B3LYP-D4/C-PCM with 12 explicit outer waters predicts that the aqueous [VO(C₂H₅O₇P₂)(OH)(H₂O)₂]²⁻ ion (octahedral, doublet, ligand bound by 2 phosphoryl O, protonated at alcohol O and phosphoryl O; ligand, in any protonation state: 1-hydroxyethane-1,1-diphosphonate) has an average bond distance between V and the phosphoryl O of the ligand of 2.001 Å, a mean bond length ⟨V–O_oxo⟩ of 1.615 Å, a mean V–O(hydroxo) distance of 1.911 Å, a V–water bond distance (avg.) of 2.298 Å, a number of solute–H···OH₂ hydrogen bonds to the outer waters of 4 and a number of HOH···solute hydrogen bonds from the outer waters of 12.